DFT results

According to DFT-r2SCAN, Hf2CrSi2 (space group P4/mbm) has an energy of formation of -0.6 eV/atom.